First-principles data

crystal & symmetry & system & method & lattice thermal conductivity [W/(m K)] & isotopically pure lattice thermal conductivity [W/(m K)] & lattice thermal conductivity in 100 nm grains [W/(m K)] & lattice thermal diffusivity [mm²/s] & isochoric heat capacity [MJ/(m³ K)] & heat capacity weighted anharmonic linewidth percent of frequency \\
\hline
CuGa2AsSe2 & I-4m2 & at 600 K & r²SCAN & 4.2 & 4.3 & 2.5 & 2.3 & 1.84 & 3.7 \\